DFT results

When an O atom (of a hydroxyl; neighbours Ga at 1.89 Å (which has 4 O), Ga at 2.15 Å (5 O); H at 0.999 Å; 1.0 Å from the defect) at interstitial H (charge +1; as a hydroxyl; nearest metals Ga at 2.4 Å, Zn at 2.6 Å, Zn at 2.6 Å, Ga at 2.6 Å and Zn at 2.7 Å) in amorphous Ga-Zn-O with Ga:Zn = 1:1 is calculated with r2SCAN ΔSCF (remark: a learned potential made the glass; without the cell's charged background, about 0.2 eV higher per unit of positive charge), the O 1s core-level binding energy shift relative to the O average in the defect-free film is 1.27 eV.
We ran HSE06 ΔSCF on r2SCAN geometries on an O atom (neighbours Ga at 1.83 Å (which has 4 O), Ga at 2.01 Å (5 O), Ga at 2.10 Å (5 O); 2.22 Å from the defect) at an O vacancy (charge +2; the missing O was bonded to 3 Ga; nearest metals Ga at 1.8 Å, Ga at 2.5 Å, Ga at 2.5 Å, Ga at 2.5 Å and Ga at 3.1 Å) in amorphous Ga2O3 (remark: not checked against measurements; a learned potential made the glass; includes a lasting rearrangement of the glass; without the cell's charged background, about 0.2 eV higher per unit of positive charge) and found that its O 1s core-level binding energy shift relative to the O average in the defect-free film is 0.09 eV.
We ran HSE06 ΔSCF on HSE06+D3(BJ) geometries on an O atom (bonded to 3 Si at 1.76 to 1.80 Å; 4.4 Å from the defect's centre; 5.5 Å into the amorphous SiO2 from the interface) at an O vacancy (charge +2; 1.8 Å into the amorphous SiO2 from the interface) in a stack of monolayer MoS2 capped with amorphous SiO2 (remark: atoms' shifts narrowly missed their lab check; one small model of the interface; includes a wider rearrangement of the stack) and found that its O 1s XPS peak shift toward higher binding energy from the average position inside the amorphous SiO2 before the defect is introduced is 3.46 eV.
We ran r2SCAN ΔSCF on Si on Zr's site next to Ta on Zr's site in monoclinic ZrO2 (P21/c) (charge -1, atom: O with 1 Ta at 2.05 Å and 2 Zr at 2.13 to 2.20 Å, 2.0 Å from the defect) (remark: such values missed their lab check) and found that its ΔEB(O 1s) relative to the same site in the perfect lattice is -0.66 eV, its O 1s core-level shift with respect to the site-averaged pristine bulk value is -0.43 eV, its initial-state component of the oxygen 1s XPS chemical shift, referenced to the same crystallographic site in the defect-free host is -0.42 eV and its core-hole screening component of the oxygen 1s XPS chemical shift vs. the same crystallographic site in the defect-free crystal is -0.24 eV.
When an O atom (bonded to 2 Al at 1.82 to 1.83 Å and 1 Ga at 1.95 Å; 2.5 Å from the defect's centre; 1.0 Å into the amorphous Al2O3 from the interface at the Ga face (0001) of Al0.25Ga0.75N) at an O vacancy (charge +1; spin moment 1 μB; 3.0 Å into the amorphous Al2O3 from the interface at the Ga face (0001) of Al0.25Ga0.75N) in a stack of Al2O3 on (0001)-oriented Al0.25Ga0.75N is calculated with PBEsol ΔSCF on HSE06 geometries (remark: atoms' shifts narrowly missed their lab check; one small model of the interface; the glass has partly ordered; the mean of any spin-split line), the ΔEB(O 1s) relative to the same atom in the defect-free system is 0.50 eV.
We ran HSE06 ΔSCF on r2SCAN+rVV10 geometries on an O atom (in C3H7O; bonded to C, and to Zn of the surface; accepting 2 H bonds from O) of reacted iPrOH (split into C3H7O (on Zn) and H (on O)) on (0001)-oriented wurtzite-phase ZnO, surface-hydroxylated to 5.6 bridging OH groups/nm² (surface coverage 0.92 nm⁻²) (remark: not checked against measurements; the slab has an unscreened polarization field; other products may be lower) and found that its O 1s core-level shift (CLS) vs. O bonded to H and C in gas-phase iPrOH is -4.70 eV.
When an O atom (neighbours Ga at 1.83 Å (which has 4 O), Zn at 1.91 Å (4 O), Ga at 1.91 Å (5 O)) in amorphous Ga-Zn oxide (Ga:Zn = 5:1) (defect-free, quenched sample 3) is calculated with r2SCAN ΔSCF (remark: not checked against measurements; a learned potential made the glass), the O 1s core-level binding energy shift relative to the O average in the defect-free film is -0.30 eV.
We ran HSE06 ΔSCF on r2SCAN geometries on an O atom (of a hydroxyl; neighbours Ga at 2.07 Å (which has 5 O), Ga at 2.23 Å (6 O), In at 2.26 Å (6 O); H at 0.984 Å; 0.98 Å from the defect) at interstitial H (charge -1; as a hydroxyl; nearest metals Ga at 2.5 Å, In at 2.7 Å, Ga at 2.7 Å, In at 2.9 Å and Ga at 3.1 Å) in amorphous InGaZnO_x (In/Ga/Zn molar ratio 3/1/1) (remark: a learned potential made the glass; it may ionize in a larger cell; metals trap two of the electrons, and in HSE06 such forms are almost never as stable as charge +1; includes a lasting rearrangement of the glass; without the cell's charged background, about 0.2 eV higher per unit of positive charge) and found that its O 1s core-level binding energy shift relative to the O average in the defect-free film is 1.26 eV.